{"formula": "HfOTe", "sg": "P4/nmm", "xc": "B1WC", "computed band gap Eg [eV]": 1.73}
{"formula": "K2AcLaSe4", "sg": "P2/m", "xc": "hybrid DFT (HSE06)", "computed direct gap Eg,dir [eV]": 3.192}
{"formula": "MgZn3Zr4Rh4", "sg": "I4mm", "case": "-1.6% uniaxial strain along [001]", "xc": "DFT (r2SCAN)", "a-axis lattice constant [Å]": 4.640, "length of lattice vector c [Å]": 18.49, "volumetric mass density [g/cm³]": 8.319, "⟨dNN⟩ [Å]": 2.715, "d_min(Zr–first shell) [Å]": 2.739, "largest Zr–ligand distance in the first coordination shell [Å]": 3.551}
{"formula": "zirconia (ZrO2)", "sg": "C2/m", "case": "at the lattice parameters of TiO2", "xc": "RS-DDH", "computed band gap Eg [eV]": 6.30, "measured": "unstrained ZrO2 (phase not stated): band gap = 5.8 eV (indirect)"}
{"formula": "YScAg2S4", "sg": "Cmm2", "xc": "DFT (PBEsol)", "remark": "doubtful", "low-frequency dielectric constant": 21.4}
{"formula": "cobalt(II) sulfide (CoS)", "sg": "F-43m", "xc": "DFT-LDA", "D(E) averaged from about 0.4 eV below to about 0.4 eV above EF [states/eV per atom]": 0.991, "ω_max(Γ) of the simulation cell [cm⁻¹]": 432.3}
{"formula": "Sr4SbCl5", "sg": "Immm", "xc": "DFT (PBEsol)", "remark": "doubtful", "average electron effective mass [m_e]": 0.38}
{"formula": "NbRuSi2", "sg": "P4/nmm", "xc": "PET-OMat-S (machine-learned potential)", "incompressibility [GPa]": 157}